Computed values

r2SCAN+rVV10 predicts that hexafluoroacetylacetone (enol) adsorbed on Si(111), with one Cl on each top Si atom (non-dissociative adsorption, θ = 0.87 nm⁻²) has an E_def,surf of 0.00 eV, an energy cost of distorting the adsorbate from its free geometry to its adsorbed geometry of 0.01 eV, an adsorbate-slab interaction energy, excluding deformation energies of -0.43 eV and a nonlocal correlation contribution to the adsorption energy (dispersion) of -0.32 eV.
r2SCAN+rVV10 predicts that GaEt3 adsorbed on Ge(100)-(2×1), with one OH and one H on each dimer, and every OH on the same side of the row (coverage 0.78 per nm², intact) (remark: at best metastable, as a reacted form is lower in r2SCAN+rVV10) has an E_def,surf of 0.14 eV, an energy cost of distorting the adsorbate from its free geometry to its adsorbed geometry of 0.19 eV, an adsorbate-slab interaction energy, excluding deformation energies of -1.52 eV and a nonlocal correlation contribution to the adsorption energy (dispersion) of -0.48 eV.
r2SCAN+rVV10 gives HNMe2 adsorbed on hydroxylated monoclinic ZrO2(001), with 7.5 bridging OH per nm² (non-dissociative adsorption, θ = 0.93 nm⁻²) an E_def,surf of 0.33 eV, an energy cost of distorting the adsorbate from its free geometry to its adsorbed geometry of 0.03 eV, an adsorbate-slab interaction energy, excluding deformation energies of -1.50 eV and a nonlocal correlation contribution to the adsorption energy (dispersion) of -0.35 eV.
r2SCAN+rVV10 predicts that SiH₂Cl₂ adsorbed on hydroxylated α-Al₂O₃(0001), with 5.1 terminal OH and 5.1 bridging OH per nm² (non-dissociative adsorption, θ = 0.73 nm⁻²) (remark: at best metastable, as a reacted form is lower in r2SCAN+rVV10) has an E_def,surf of 0.78 eV, an energy cost of distorting the adsorbate from its free geometry to its adsorbed geometry of 2.28 eV, an adsorbate-slab interaction energy, excluding deformation energies of -3.67 eV, a nonlocal correlation contribution to the adsorption energy (dispersion) of -0.38 eV, a change in zero-point energy upon adsorption of 0.04 eV and a highest harmonic wavenumber of the adsorbate of 2326 cm-1.
r2SCAN+rVV10 predicts that O3 adsorbed on InP(100)-(2×2), ending in P dimers with one H each (coverage 0.72 per nm², intact) (remark: at best metastable, as a reacted form is lower in r2SCAN+rVV10; a bond of the surface opens) has an E_def,surf of 2.15 eV, an energy cost of distorting the adsorbate from its free geometry to its adsorbed geometry of 1.75 eV, an adsorbate-slab interaction energy, excluding deformation energies of -6.80 eV, a nonlocal correlation contribution to the adsorption energy (dispersion) of -0.18 eV, a change in zero-point energy upon adsorption of 0.03 eV and a highest harmonic wavenumber of the adsorbate of 937 cm-1.
r2SCAN+rVV10 predicts that WCl₅ adsorbed on fluorinated anatase TiO₂(101), with 5.2 terminal F and 5.2 bridging F per nm² (non-dissociative adsorption, θ = 0.86 nm⁻²) (remark: the gap nearly closes, so it's sensitive to the cell and method) has an E_def,surf of 0.64 eV, an energy cost of distorting the adsorbate from its free geometry to its adsorbed geometry of 0.46 eV, an adsorbate-slab interaction energy, excluding deformation energies of -2.09 eV, a nonlocal correlation contribution to the adsorption energy (dispersion) of -0.45 eV, a change in zero-point energy upon adsorption of 0.03 eV and a highest harmonic wavenumber of the adsorbate of 414 cm-1.
r2SCAN+rVV10 predicts that SiH2(NHtBu)2 adsorbed on a free monolayer of WSe2 (non-dissociative adsorption, θ = 0.66 nm⁻²) has an E_def,surf of 0.00 eV, an energy cost of distorting the adsorbate from its free geometry to its adsorbed geometry of 0.02 eV, an adsorbate-slab interaction energy, excluding deformation energies of -0.66 eV and a nonlocal correlation contribution to the adsorption energy (dispersion) of -0.53 eV.
r2SCAN+rVV10 gives SiMe4 adsorbed on bare MgO(100) (non-dissociative adsorption, θ = 0.71 nm⁻²) an E_def,surf of 0.01 eV, an energy cost of distorting the adsorbate from its free geometry to its adsorbed geometry of 0.01 eV, an adsorbate-slab interaction energy, excluding deformation energies of -0.44 eV and a nonlocal correlation contribution to the adsorption energy (dispersion) of -0.25 eV.